At the scalar-relativistic CCSD(T) level, the isolated neutral H–Br diatomic system (most stable electronic state found, E = 0 for the dissociated atoms) (remark: not checked against measurements) shows a pair potential V(r) at r = 0.6 Å of 47.65 eV, a pair potential V(r) at r = 0.7 Å of 26.21 eV, a pair potential V(r) at r = 0.8 Å of 13.27 eV, a pair potential V(r) at r = 0.9 Å of 5.499 eV, a pair potential V(r) at r = 1 Å of 0.908 eV and a pair potential V(r) at r = 1.1 Å of -1.725 eV.
According to transition-state theory on rev-vdW-DF2//r²SCAN+rVV10, the reaction HfCl4 → HfCl3* + Cl* at a full inhibitor layer of aniline (bound by aniline → C6H6N* + ½ H2; 1.9 per nm²), less one molecule per cell, on clean ruthenium (0001) surface (10 Pa gas pressure, 1.57 nm² cell) (remark: not checked against measurements; the product can fall back, so it assumes a further step that takes 1 s; with estimated vibrations) has a log10(r_net / s⁻¹) per site at 150 °C, competing reactions neglected of -5.2, a log10(r_net / s⁻¹) per site at 250 °C, competing reactions neglected of -4.1 and a log10(r_net / s⁻¹) per site at 350 °C, competing reactions neglected of -3.4.
At the ωB97X-D3(BJ) level, gaseous ZnCl(NC4H8)⁺ (doublet, cation of: chloro(pyrrolidino)zinc) shows a Hirshfeld charge q(Zn) of 0.68 e, a Hirshfeld charge q(Cl) of -0.19 e, a Hirshfeld charge on the pyrrolidino ligand of 0.51 e, a spin population (Hirshfeld) of the zinc atom of 0.03, a spin population (Hirshfeld) of the chlorine atom of 0.00 and a Hirshfeld spin population on the pyrrolidino ligand of 0.97.
According to LAK on r²SCAN geometries, an O atom (neighbours Zn at 1.94 Å (which has 4 O), Zn at 1.95 Å (4 O), Zn at 1.97 Å (3 O), Zn at 2.01 Å (3 O); 2.65 Å from the defect) at an O vacancy (charge 0; the missing O was bonded to 4 Zn; nearest metals Zn at 1.5 Å, Zn at 1.8 Å, Zn at 2.0 Å, Zn at 2.4 Å and Zn at 3.2 Å) in amorphous indium-zinc oxide (1:5 In:Zn) (remark: such values missed their lab check; a learned potential made the glass) has a ¹⁷O NMR quadrupolar coupling parameter C_Q of 2.06 MHz and an asymmetry parameter η of the electric field gradient tensor of 0.77.
At the r²SCAN-D4//ωB97X-D3(BJ) level, the gas-phase dissociation GeH3Ph → GeH3 + Ph (remark: not checked against measurements) shows a dissociation energy at 0 K of 3.43 eV.
At the HSE06 on r²SCAN+rVV10 geometries level, P42/nmc-phase Hf₀.₅Zr₀.₅O₂ whose cation sites are 3.12% Mg and whose O sites are 1.56% vacant, the vacancies compensating the dopant (in-plane lattice fixed to the polar phase's (111) plane at -2% biaxial strain, most stable orientation of this phase, one Zr₁₆Hf₁₅MgO₆₃ special quasirandom structure) (remark: the same calculation in r2SCAN+rVV10 missed its lab check; the tetragonal cell is distorted, and is tetragonal only on average) shows an energy difference from the polar Pca2_1 film, E − E_film(Pca2_1) of 9.9 meV per formula unit.
According to HSE, Si_Zr in m-ZrO₂ (total spin moment of 0 μB in the 0 charge state and 1 μB in the -1 charge state, with a metastable structure in the 0 charge state) has an acceptor ionization energy (-/0) of 4.48 eV and a (-/0) level's depth below the conduction band minimum of 0.81 eV.
According to ωB97M-V//ωB97X-D3(BJ), CO(OH)₂ → HOCO + OH (gas phase) (parent molecule: carbonic acid) (remark: not checked against measurements) has a dissociation energy at 0 K of 4.82 eV.
At the HSE06 ΔSCF level, a Si atom (bonded to 4 Si at 2.35 to 2.44 Å; 1.0 Å into the Si from the interface) in a stack of Si(110) with an overlayer of SiO₂ (model 2) (remark: atoms' shifts narrowly missed their lab check; one small model of the interface; the frozen core made Si's shifts 12% too large in test molecules) shows a Si 2p CLS vs. mean BE inside the Si of 0.14 eV.
At the r²SCAN+rVV10 on r²SCAN geometries level, lanthanum interstitial in amorphous ZrO₂ (charge state q = +3, arithmetic mean over cells) (remark: not checked against measurements; a learned potential made the glass; a lower path may be missing; a saddle is unconfirmed) shows an effective migration barrier over 10 Å, measured from the lowest site of 6.75 eV.
According to r²SCAN+rVV10, polar orthorhombic (Pca21) HfO2 with La on 12.5% of the cation sites and compensating vacancies on 3.12% of the O sites, with the dopants clustered on neighbouring sites (stress-free, Hf28La4O62 cell, single domain, axis 1 the long one and 3 along the polarization as counted from fluorite) (remark: not checked against measurements; the polar phase is strongly distorted) has a stiffness matrix element C11 of 338 GPa, a stiffness matrix element C22 of 372 GPa, a stiffness matrix element C33 of 379 GPa, a stiffness matrix element C23 of 139 GPa, a stiffness matrix element C13 of 125 GPa and a stiffness matrix element C12 of 139 GPa.
According to r²SCAN-D4//ωB97X-D3(BJ), F⁻ formation via the gas-phase ion-pair process CaF + e → F⁻ + Ca⁺ + e (remark: not checked against measurements) has a thermochemical reaction threshold ΔE(0 K) of 8.43 eV.
At the ωB97M-V/SMD//B3LYP-D4 level, Si–N bond cleavage by aqueous OH⁻ in the silicon nitride cluster model SiF₃-N(SiH₃)₂ (3 additional explicit waters, etchant concentration 1 mol/L, associative mechanism, alternative to the lowest-energy path located) (remark: this method missed its lab check; rough, as a constrained structure stands in for a saddle; ωB97M-V's Si-N barriers are far below those from measured etch rates) shows an activation free energy at 25 °C (largest rise from the reactants or any earlier minimum) of 86.8 kJ/mol.
At the HSE06 on r²SCAN geometries level, a Zn atom (bonded to 4 O; 3.97 Å from the defect) at interstitial H (charge +1; as a hydroxyl; nearest metals Zn at 2.3 Å, Zn at 2.4 Å, Zn at 2.5 Å, Zn at 2.6 Å and In at 2.7 Å) in amorphous In-Ga-Zn-O (In:Ga:Zn = 1:1:4) (remark: such values missed their lab check; a learned potential made the glass) shows a ⁶⁷Zn NMR quadrupolar coupling parameter C_Q of 16.8 MHz.
At the ωB97M-V/SMD//B3LYP-D4 with no outer waters and a literature proton hydration energy level, the acid–base equilibrium C₁₀H₁₅N₂O₈⁻ ⇌ H⁺ + C₁₀H₁₄N₂O₈²⁻ in aqueous medium (ligand, in any protonation state: ethylenediaminetetraacetate) (remark: this method missed its lab check; the method's mean absolute error on like measurements is 3.0 log units) shows an acidity constant pK_a at 25 °C of 2.8 and a ΔG° of reaction at 25 °C of 15.8 kJ/mol.
According to BEEF-vdW on rev-vdW-DF2 geometries, an ordered monolayer of the thiol C8H18S (R-SH → RS* + ½ H2, R = octyl) on bare Mo(110) (3.58 molecules per nm², 1 per cell) (remark: this kind of calculation missed its lab check; such changes were mostly too negative) has a coating-induced work function change of -1.46 eV.